SnF4 (tin fluoride) (I4/mmm) was studied in r²SCAN+D3(BJ), where its lattice constant a equals 4.069 Å. Experimentally, SnF4 (I4/mmm) has a = 4.048, c = 7.93 Å (SnF4 type).